Calculated properties

Within r2SCAN+rVV10//rev-vdW-DF2, the reaction SiCl2I2* → SiClI2* + Cl* on Si-terminated PtSi(011) (axes b < a < c) (remark: the same calculation in rev-vdW-DF2 missed its lab check; further bonds break past the saddle) is found to have an energy of the transition state relative to the gas-phase reactant of -0.28 eV. A Ga atom (bonded to 4 O; 2.46 Å from the defect) at an O vacancy holding two H (charge +2; as one H on metal and a hydroxyl; the missing O was bonded to 1 Ga and 3 Zn; nearest metals Ga at 1.7 Å, Zn at 2.0 Å, Zn at 2.1 Å, Zn at 2.4 Å and Ga at 3.3 Å) in amorphous In-Ga-Zn oxide (In:Ga:Zn = 1:3:6) was studied in LAK on r2SCAN geometries (remark: such values missed their lab check; a learned potential made the glass; includes a lasting rearrangement of the glass), where its quadrupole coupling C_Q of ⁷¹Ga equals 19.5 MHz. ZrO<sub>2</sub> with the monoclinic P21/c structure, Al acceptors on 6.25% of the cation sublattice, O-site vacancies (1.56%) providing charge compensation (film constrained in plane to the (111) net of the polar phase, biaxially strained by +2%, own lowest-energy orientation, alloy modeled by one Zr<sub>30</sub>Al<sub>2</sub>O<sub>63</sub> SQS) was studied in r2SCAN+rVV10, where its effective coordination number of Al equals 5.3, its mean bond length of Al equals 1.946 Å, its effective coordination number of Zr equals 6.6, its mean bond length of Zr equals 2.134 Å, its effective coordination number of O equals 3.3 and its mean bond length of O equals 2.118 Å. F_O in a-In<sub>2</sub>O<sub>3</sub> (O site originally coordinated by four In atoms at 2.15, 2.17, 2.20 and 2.33 Å) was studied in DD-PBE0 (remark: a learned potential made the glass; not checked against measurements; one site in one model), where its reaction energy of filling the O vacancy (negative if favourable) (from ½F2, charge 0 when empty and +1 when filled, Fermi level at the conduction band minimum) equals -4.06 eV and its reaction energy of filling the O vacancy (negative if favourable) (from ½F2, charge +2 when empty and +1 when filled, Fermi level at the conduction band minimum) equals -4.12 eV. the gas-phase ion-pair formation e⁻ + SnCl(OH) → Sn(OH)⁺ + Cl⁻ + e⁻ was studied in CCSD(T)//ωB97X-D3(BJ) (remark: not checked against measurements), where its thermochemical threshold energy at 0 K equals 7.32 eV. Antisite disorder in Ti<sub>3</sub>Al (trititanium aluminide) [P6<sub>3</sub>/mmc] (chemical long-range order 0.75 on a scale from 0 for random to 1 for ordered) was studied in GGA-PBEsol, where its density equals 4.36 g/cm³ and its volume change from the perfect crystal with as many sites (uncertain by 0.5 points or more) equals 0.5 %. Ir single atom on a free-standing 1H-WS<sub>2</sub> monolayer with a single O-for-S substitution in the top S layer was studied in HSE06+rVV10 on r2SCAN+rVV10 geometries (remark: the same calculation in r2SCAN+rVV10 missed its lab check), where its energy relative to the free atom (at the transition state for passing through) equals 0.58 eV and its energy relative to an adatom on the pristine sheet (at the transition state for passing through) equals 3.27 eV. A substitutional As impurity at the O site (AsO) in monoclinic zirconia [P2<sub>1</sub>/c] (most favourable atomic arrangement for each defect charge) was studied in DD-r2SCAN (remark: not checked against measurements), where its lowest principal value of the elastic dipole (positive if it expands the crystal) (charge -1, Fermi level at the valence band top) equals -2.3 eV, its middle principal value of the elastic dipole (positive if it expands the crystal) (charge -1, Fermi level at the valence band top) equals 13.1 eV and its highest principal value of the elastic dipole (positive if it expands the crystal) (charge -1, Fermi level at the valence band top) equals 29.1 eV. A free-standing 0.18 nm thick (010) film of TiSi (titanium monosilicide) [Pnma] (1 ML thick) was studied in PBEsol on rescaled r2SCAN geometries (remark: not checked against measurements; partly reconstructed from the ideal cut), where its excess energy over the bulk crystal (0 K) equals 2.380 eV/atom and its excess energy per nominal surface area (0 K) equals 2.37 J/m². a non-defective Si–O linkage near the a-SiO<sub>2</sub>/a-InGaZnO<sub>4</sub> heterointerface (model 2) (0.8 Å into the amorphous SiO2 from interface 2, total charge 0, reaction: Si-O + H2O → Si-OH + H-O) was studied in r2SCAN+rVV10 (remark: one path at one site in one model; an end point may not be fully relaxed; the path dips below its end; not checked against measurements), where its energy of the final state relative to the neutral site alone and H2O in the gas equals 0.42 eV. the SiCl<sub>2</sub>N(CH<sub>3</sub>)<sub>2</sub>* fragmentation step giving N(CH<sub>3</sub>)<sub>2</sub>* + SiCl<sub>2</sub>* on a NiSi(111) slab with an Ni/Si mixed termination was studied in optB88-vdW//rev-vdW-DF2 (remark: the same calculation in rev-vdW-DF2 missed its lab check), where its activation barrier from the adsorbed reactant equals 0.72 eV. Within B3LYP-D4/C-PCM, the third transition state in the aqueous cleavage of the Si-N bond of SiF2-NH in the ring SiF2NH(SiH2NH)2 (a cluster model of silicon nitride) by acid hydrolysis with H3O⁺ (3 further explicit waters, etchant at 1 mol/L, associative path; at this point: 2 H transfers) is found to have a Si-N distance (bond to the leaving group) of 1.823 Å and a magnitude of the imaginary frequency of 922 cm-1. A Zr atom (bonded to 6 O at 2.01 to 2.36 Å; 2.2 Å from the defect's centre; 3.7 Å into the orthorhombic Hf0.5Zr0.5O2 from the interface) at an O vacancy (charge 0; 1.8 Å into the orthorhombic Hf0.5Zr0.5O2 from the interface) in a stack of orthorhombic Hf0.5Zr0.5O2(100) on amorphous SiO2 was studied in PBEsol ΔSCF on HSE06 geometries (remark: atoms' shifts narrowly missed their lab check; one small model of the interface; the alloy is an ordered stand-in), where its core-level Zr 3d binding-energy shift (relative to the same atom without the defect) equals -0.87 eV, its initial-state part of the Zr 3d shift (relative to the same atom without the defect) equals -0.44 eV and its final-state (screening) part of the Zr 3d shift (relative to the same atom without the defect) equals -0.43 eV. Within RPBE//rev-vdW-DF2, the reaction of adsorbed cyclo[C(CC)CCHCCHCH] with adsorbed O to adsorbed cyclo[C(CC)CCCCHCH] and OH on Ru(10-11) is found to have an activation barrier from the separately adsorbed reactants of 1.68 eV. Within G₀W₀@r2SCAN + r2SCAN relaxation energies, a substitutional N impurity at the O site (NO) in B1 magnesium oxide (remark: the host's gap may be too narrow; not converged with the cell's size; not checked against measurements) is found to have a transition level above valence band (0/-1) of 3.23 eV. an adlayer of atomic P on Co/Si-terminated CoSi2(110) (1.21 nm² cell) was studied in r2SCAN+rVV10//rev-vdW-DF2 (remark: not checked against measurements; at best metastable in rev-vdW-DF2; lies above a mixture of thinner and denser layers in rev-vdW-DF2), where its mean formation energy per adsorbate (15.7 per nm², against PH3(g) and H2(g)) equals -0.48 eV. The etch step (*Si)(*SiH)SiF2 + HF(g) + HF(g) → (*SiH)SiF3 + *SiH + HF(g) (HF breaking the Si-Si back bond, with a second HF as the proton's relay; once the site has reacted with 1 HF) on Si(110), with one H on each top Si atom (1.25 nm² cell) was studied in r2SCAN+rVV10, where its length of the new Si-F bond in the product equals 1.59 Å and its length of the new Si-H bond in the product equals 1.49 Å. The reaction Ru(tmm)(CO)3 → Ru(tmm)(CO)2* + CO* (Ru(tmm)(CO)3 = tricarbonyl(trimethylenemethane)ruthenium) at a full inhibitor layer of diethyl sulfide (bound by Et2S → C4H9S* + ½ H2; 2.7 per nm²) on clean (111) surface of copper (lateral cell area 1.48 nm², under 10 Pa of gas) was studied in transition-state theory on r2SCAN+rVV10 (remark: not checked against measurements; the inhibitors move aside, over an unknown barrier; the product can fall back, so it assumes a further step that takes 1 s; the top may be a constrained point on the way into the layer; with estimated vibrations), where its log10 of the net rate per site in s⁻¹, ignoring competing reactions (150 °C) equals -15.4, its log10 of the net rate per site in s⁻¹, ignoring competing reactions (250 °C) equals -15.0 and its log10 of the net rate per site in s⁻¹, ignoring competing reactions (350 °C) equals -14.7. L12 TiRh<sub>3</sub> (structure optimized with r2SCAN) was studied in GGA-PBEsol, where its ballistic conductance per area (across the (001) plane) equals 1.09 ×10¹⁵ S/m², its ballistic conductance per area (across the (110) plane) equals 1.07 ×10¹⁵ S/m² and its ballistic conductance per area (across the (111) plane) equals 1.08 ×10¹⁵ S/m². Within r²SCAN, a Ga atom (bonded to 4 O; 2.98 Å from the defect) at interstitial H (charge -1; as a hydroxyl; nearest metals Ga at 2.6 Å, Ga at 2.6 Å, Ga at 2.8 Å, Ga at 2.8 Å and Ga at 2.9 Å) in Ga<sub>2</sub>O<sub>3</sub> with an amorphous structure (remark: not checked against measurements; a learned potential made the glass; metals trap two of the electrons, and in HSE06 such forms are almost never as stable as charge +1; without the cell's charged background, about 0.2 eV higher per unit of positive charge; with the core hole its sign may differ) is found to have an initial-state Ga 1s binding-energy shift (relative to its element's mean in the defect-free film) of -0.21 eV and an initial-state Ga 1s binding-energy shift (relative to the same atom without the defect) of 0.15 eV. Within rev-vdW-DF2, CuP<sub>2</sub> (copper diphosphide) [P2<sub>1</sub>/c] (remark: not checked against measurements) is found to have a harmonic enthalpy of formation at 298 K (from solid Cu and black phosphorus) of -0.128 eV/atom. monoclinic (P21/c) HfO<sub>2</sub> where Gd and Si occupy 6.25% and 3.12% of the cation sites and compensating vacancies occupy 1.56% of the O sites (zero stress, one Hf<sub>29</sub>Gd<sub>2</sub>SiO<sub>63</sub> special quasirandom structure (SQS)) was studied in GGA-PBEsol (remark: not checked against measurements), where its shortest edge of the pseudocubic cell equals 5.123 Å, its middle edge of the pseudocubic cell equals 5.181 Å and its longest edge of the pseudocubic cell equals 5.308 Å. a-Al<sub>2</sub>O<sub>3</sub>/a-InGaZnO<sub>4</sub> interface with a nearby oxygen vacancy (mixed Al/Ga/Zn coordination (1/1/1), 0.2 Å inside a-InGaZnO<sub>4</sub> from interface 1) was studied in r²SCAN (remark: one site in one model; one charge is only metastable; the glass itself may hold the carrier; a lower structure may be missing; the same calculation in HSE06 missed its lab check), where its transition level above valence band of amorphous InGaZnO4 (+2/+1) equals 2.27 eV and its transition level above valence band of amorphous InGaZnO4 (+2/0) equals 1.75 eV. Within ωB97M-V//ωB97X-D3(BJ), gaseous Rh(OH) (name: hydroxorhodium) (remark: not checked against measurements) is found to have a vertical ionization energy of 8.46 eV. the decomposition of surface-bound CH<sub>2</sub>CH to surface-bound C<sub>2</sub>H<sub>2</sub> and hydrogen adatom on Ni(111) was studied in r2SCAN+rVV10//rev-vdW-DF2 (remark: the same calculation in rev-vdW-DF2 missed its lab check), where its activation barrier from the adsorbed reactant equals 0.26 eV. an isolated pair of neutral Ti and La atoms (lowest electronic state found, classical scattering by the repulsive part of the potential, by centre-of-mass energy) was studied in scalar-relativistic MP2 (remark: not checked against measurements; less sure, as one determinant describes the pair poorly; far from CCSD(T), as second order isn't enough), where its momentum-transfer cross section (at 100 eV) equals 4.50 Å², its momentum-transfer cross section (at 300 eV) equals 2.80 Å², its momentum-transfer cross section (at 1000 eV) equals 1.47 Å² and its momentum-transfer cross section (at 3000 eV) equals 0.765 Å². Within PBEsol on rescaled r2SCAN geometries, a free-standing 3.01 nm thick (111) film of RhAl [Pm-3m] (35 atomic layers, both faces Al-terminated, 300 K, current along [10-1]) (remark: not checked against measurements) is found to have a ballistic conductance per width of 14.5 G₀/nm, a ballistic conductance per cross-sectional area of 0.374 ×10¹⁵ S/m², a ratio to the bulk's ballistic conductance per area of 0.886 and a ratio to the bulk's conductivity (at the same constant relaxation time) of 0.673. antipolar orthorhombic (Pbca) ZrO2 with Sr on 3.12% of the cation sites and compensating vacancies on 1.56% of the O sites (clamped to the polar phase's (001) plane at -3% biaxial strain, in its own lowest orientation, one quasi-random Zr31SrO63 cell) was studied in r²SCAN (remark: not checked against measurements), where its energy relative to the polar Pca21 film equals -78.9 meV per formula unit. a free pair of neutral chlorine and cadmium atoms (lowest-energy electronic solution found, classical scattering integral over the repulsive part of the pair potential, energy as E<sub>CM</sub>) was studied in scalar-relativistic CCSD(T) (remark: not checked against measurements), where its momentum-transfer cross section (at 100 eV) equals 4.04 Å², its momentum-transfer cross section (at 300 eV) equals 2.45 Å² and its momentum-transfer cross section (at 1000 eV) equals 1.31 Å². erbium-doped tetragonal HfO<sub>2</sub> (space group P42/nmc) with Er on 6.25% of its cation sites and compensating vacancies on 1.56% of its O sites (film constrained in plane to the (111) net of the polar phase, biaxially strained by 0%, own lowest-energy orientation, alloy modeled by one Hf<sub>30</sub>Er<sub>2</sub>O<sub>63</sub> SQS) was studied in r2SCAN+rVV10 (remark: not checked against measurements; the tetragonal cell is distorted, and is tetragonal only on average), where its shortest edge of the pseudocubic cell equals 5.076 Å, its middle edge of the pseudocubic cell equals 5.088 Å and its longest edge of the pseudocubic cell equals 5.158 Å. Within RPBE + dilute-defect thermodynamics, a Mo-site vacancy (VMo) in Mo<sub>3</sub>Si (trimolybdenum silicide) [Pm-3n] (remark: the same calculation in r2SCAN missed its lab check on diffusion in compounds) is found to have an effective (Arrhenius) formation energy at 300 °C (stoichiometric crystal) of 1.84 eV, an effective (Arrhenius) formation energy at 300 °C (0.2 at.% excess Mo) of 2.27 eV and an effective (Arrhenius) formation energy at 300 °C (0.2 at.% excess Si) of 1.41 eV. Within LAK on r2SCAN geometries, an In atom (bonded to 5 O at 2.04 to 2.39 Å) in amorphous indium gallium zinc oxide with an atomic ratio of In:Ga:Zn = 1:4:1 (quenched structure 1, no defects) (remark: such values missed their lab check, which had only other elements; a learned potential made the glass) is found to have a quadrupole coupling C_Q of ¹¹⁵In of -223 MHz.